Calculated properties

the manganese nitride Mn6N (C2/m) was studied in vdW-DF3-opt1, where its N(E) within ~0.4 eV of E_F equals 1.161 states/eV per atom.
Within LAK, ordered Cs3Ta0.5Nb0.5Po4 (P-43m) is found to have a hole effective mass (harmonic mean over directions) of 0.880 m_e.
Silicon replacing manganese (SiMn) (next to 6 Al and 6 Mn) in rhombohedral Mn5Al8 (1 out of 10) was studied in SevenNet-l3i5 (machine-learned potential), where its ΔE_sub equals -0.09 eV.
Within MACE-MPA-0+D3(BJ) (machine-learned potential), a neutral silver-on-gallium antisite defect (AgGa) in AgGaSe2O8 (C2/m) (48-atom host supercell, chemical potentials taken from the elemental phases) is found to have an E_form of 4.84 eV.
Within mBEEF, a neutral missing tin atom (VSn) (site 3 of 3) in ordered Sn0.375Ge0.625 (Cm) (in the germanium-rich limit, using a cell of 32 atoms) (remark: doubtful: it includes the strain energy of another functional's geometry) is found to have an E_form of 2.67 eV.
The (010) surface of Ag2CuZn3 (Cmmm) (19.0 Å film) was studied in DFT (r2SCAN), where its work function Φ equals 4.67 eV.
Within hybrid DFT (HSE06), the (100) surface of Sr2Fe2OSe2F2 (I4/mmm) (4.0 Å film) is found to have a highest spin magnetic moment among all atomic sites of 3.466 μ_B.
Within DFT-PBEsol, Mg2CdHgSeTe3 (Pm) is found to have a mean atomic volume of 32.1 Å³ per atom.
the (110) intermetallic TiFeIrGa surface (F-43m) (t_film = 4.2 Å) was studied in DFT (r2SCAN) (remark: doubtful), where its surface energy per unit area equals 1.97 J m-2.
Within DFT-PBEsol, Pt substituting for Ru (next to 4 Al and 4 Ti) in Ti3Ru4Al (Pmmm) (1 in 16) is found to have a ΔE_sub of -0.92 eV.
Within DFT (r2SCAN), scandium replacing aluminum (ScAl) in intermetallic PdAl2 (Fm-3m) (1 out of 16) is found to have a ΔE_sub of 0.04 eV.
Within SCAN+rVV10, VRuAg2 (P4/nmm) is found to have a N(E) within ~0.2 eV of E_F of 0.487 states/eV per atom.
Within PET-MAD-S 1.6 (machine-learned potential), intermetallic NbCu2 (P6/mmm) is found to have a heat of formation of 0.02 eV/atom.
Within optPBE-vdW, intermetallic MnCo2Sn (Fm-3m) (remark: doubtful: the average over energy may be far from the value at the Fermi level itself, and can even change the other way) is found to have a spin polarization near the Fermi level of 53.54 %.
Silicon replacing indium (SiIn) (next to 1 As and 3 P) in ordered In0.5Ga0.5P0.75As0.25 (Cm) (with 12.5% silicon) was studied in hybrid DFT (HSE06), where its computed widest gap in the density of states around E_F equals 1.198 eV and its computed HOMO-LUMO energy gap ΔE_HL equals 0.000 eV.
Within r2SCAN+rVV10, a two-dimensional (2D) nanosheet of ordered Hf0.75Zr0.25Se0.25Te1.75 (Cm) (thickness 1 layer) is found to have a computed E_gap of 0.00 eV.